| crystal | symmetry | case | experiment | functional | remark | result |
|---|---|---|---|---|---|---|
| V6WMo | Amm2 | Fe substituting for Mo, 1 in 4 | - | r2SCAN+rVV10 | - | density of states within about 0.4 eV of the Fermi level 1.167 states/eV per atom |
| tetragonal CrCoNi2S4 | No. 111 | - | - | OFR2 | - | net magnetic moment 0.3 μB/atom |
| YAgSe2 | P-421m | (001) surface, 8.6 Å film | - | DFT-HSE06 | - | theoretical band gap 2.8 eV |
| (001) orthorhombic thallium manganese chloride surface | No. 62 | t_film = 21.7 Å | - | PBEsol+DMFT | - | theoretical band gap 3.4 eV |
| Ti8Ru3Pd | P4/mmm | neutral Ti vacancy (site 3 of 4), 48-atom cell, from the pure elements | - | DFT-r2SCAN | - | formation energy 3.6 eV |
| orthorhombic Sr2MgRh4As3 | No. 21 | aluminum incorporated on the arsenic sublattice (4-fold site), 1 of 9 replaced | - | DFT-r2SCAN | - | density of states within about 0.4 eV of the Fermi level 0.525 states/eV per atom |
| monoclinic HfTiSnS6 | No. 8 | - | - | TASK | - | hole mass (harmonic mean over directions) 0.983 m_e |
| tetragonal TaNbW6 | No. 123 | neutral tantalum vacancy defect, periodic cell with 32 atoms | - | DFT-HSE06 | - | density of states within about 0.4 eV of the Fermi level 0.433 states/eV per atom |
| (010) monoclinic NiCu4Al2 surface | No. 8 | t_film = 3.6 Å | - | HSEsol | doubtful | density of states within about 0.2 eV of the Fermi level 0.355 states/eV per atom |
| orthorhombic WMoS2Se2 | No. 31 | chromium incorporated on the tungsten sublattice, 1 of 4 replaced | - | DFT-r2SCAN | doubtful: it includes the strain energy of another functional's geometry | substitution energy 0.8 eV |
| Sn2HgO2Cl2 | C2/m | - | - | DFT-r2SCAN | - | density 5.749 g/cm³; mean distance to the nearest neighbour 2.371 Å; lattice constant a 12.05 Å; lattice constant b 3.788 Å; lattice constant c 8.387 Å; β of the conventional cell 125.3 ° |
| Ti3TaSn2 | P-3m1 | (10-10) surface, 12.1 Å film | - | DFT-PBEsol | - | theoretical band gap 0.0 eV |
| CaPdBi | - | (100) film, thickness: approx. 11 Å, indexing: ordered cell | - | DFT-HSE06 | - | theoretical band gap 0.0 eV |
| antiperovskite La3InO | Pm-3m | neutral La vacancy, 40-atom cell | - | AM05 | - | density of states within about 0.4 eV of the Fermi level 0.714 states/eV per atom |
| Hf2PtSe3Te3 | - | sheet | - | DFT (LDA) | - | electron affinity 4.8 eV |
| orthorhombic Mo2Rh4CoNi | No. 46 | - | - | MACE-MPA-0 (machine-learned potential) | - | shear modulus (Hill average) 128.7 GPa; Young's modulus (Hill average) 334.3 GPa; highest zone-centre vibration of the computed cell 239.1 cm⁻¹; energy of mixing from MoRh2Co and MoRh2Ni in the Amm2 structure -2.857 meV/atom; Poisson's ratio (Hill average) 0.299; longitudinal speed of sound in a polycrystal 6.389 km/s |
| (110) Heusler ZrNi2Ga surface | - | t_film = 8.5 Å | - | BEEF-vdW | - | work function 4.1 eV |
| trigonal TiMoSe3Te | No. 156 | neutral antisite tellurium on the selenium sublattice (site 3 of 3), periodic cell with 24 atoms | - | HSE06+D3(BJ) | - | density of states within about 0.4 eV of the Fermi level 0.200 states/eV per atom |
| cubic HfAuAl | No. 216 | neutral hafnium self-interstitial, periodic cell with 48 atoms | - | MS1 | doubtful: the moment doesn't fit the electron count, so bands are partly filled on this k-mesh | theoretical widest gap near the Fermi level 0.543 eV; theoretical gap between filled and empty levels 0.000 eV |
| tetragonal titanium disulfide | No. 87 | neutral sulfur vacancy defect (site 2 of 2), periodic cell with 36 atoms | undoped TiS2 (C6, P-3m1): optical gap = 0.7 eV (298 K, Ti1+xS2, x near 0) | DFT-HSE06 | doubtful: the moment doesn't fit the electron count, so bands are partly filled on this k-mesh | theoretical widest gap near the Fermi level 0.497 eV; theoretical gap between filled and empty levels 0.000 eV; net spin moment of the cell 1 μB; largest spin moment on one atom 0.515 μB |
| (010) monoclinic Sr2FeTaO6 surface | No. 14 | t_film = 8.4 Å | - | r2SCAN+rVV10 | not the ground state | electron affinity 4.4 eV |
| cubic BaFeO3 | No. 221 | boron incorporated on the oxygen sublattice, 1 of 24 replaced | - | r2SCAN+rVV10 | - | density of states within about 0.4 eV of the Fermi level 0.105 states/eV per atom; spin polarisation near the Fermi level -26.28 %; net spin moment of the cell 34.99 μB; largest spin moment on one atom 3.841 μB |
| BaYb2NiO5 | - | (100) film, around 7 angstroms thick, outermost nickel swapped out for cobalt | - | DFT-r2SCAN | 4f levels left out | ionization energy 2.2 eV |
| trigonal MnPbTeO6 | No. 149 | - | - | DFT-PBEsol | not the ground state | mean electron effective mass 0.66 m_e |
| (101) tetragonal SnTe3 surface | No. 129 | t_film = 8.3 Å | - | MS-PBEl | doubtful: it includes the strain energy of another functional's geometry | surface energy 0.2 J/m2 |
| tetragonal ZrNiSi | No. 129 | - | - | DFT-HSE06 | - | density of states within about 0.4 eV of the Fermi level 0.406 states/eV per atom |
| triclinic NaAgCl6 | No. 2 | bromine incorporated on the chlorine sublattice (3-fold site), 1 of 24 replaced | - | r2SCAN+D3(BJ) | - | lattice constant a 4.047 Å; lattice constant b 6.739 Å; lattice constant c 8.465 Å; mean distance from the doped site to its nearest neighbour 2.455 Å; change in volume per atom 1.305 % |
| trigonal Hf2Sn2S3Se5 | No. 156 | neutral hafnium vacancy defect (next to 6 Se), periodic cell with 36 atoms | - | DFT (LDA) | doubtful | net spin moment of the cell 0.094 μB; largest spin moment on one atom 0.009 μB |
| monoclinic BaSiP2O8 | No. 12 | tin incorporated on the phosphorus sublattice, 1 of 8 replaced | - | vdW-DF2 | doubtful: it includes the strain energy of another functional's geometry | substitution energy 6.0 eV |
| (010) orthorhombic IrPTe surface | No. 31 | t_film = 14.7 Å | - | DFT-PBEsol | - | work function 4.8 eV |
| (110) tetragonal V5Sb4 surface | No. 87 | t_film = 20.7 Å | - | r2SCAN+D3(BJ)+SOC | - | theoretical band gap 0.0 eV |
| orthorhombic NaLiTe | No. 62 | - | - | DFT-HSE06 | - | formation energy -1.1 eV/atom |